DFT results

Formula; System; Method; Remark; Quadrupole coupling C_Q of ¹¹⁵In [MHz]
amorphous InGaZnO4 of low density (5.53 g/cm³); "In atom (bonded to 5 O; 2.84 Å from the defect) at an O vacancy holding two H (charge +2; as one H on metal and a hydroxyl; the missing O was bonded to 3 In and 1 Ga; nearest metals Ga at 1.9 Å, In at 2.3 Å, In at 2.4 Å, In at 2.6 Å and In at 3.5 Å)"; HSE06 on r2SCAN geometries; "such values missed their lab check, which had only other elements; a learned potential made the glass; includes a lasting rearrangement of the glass"; 115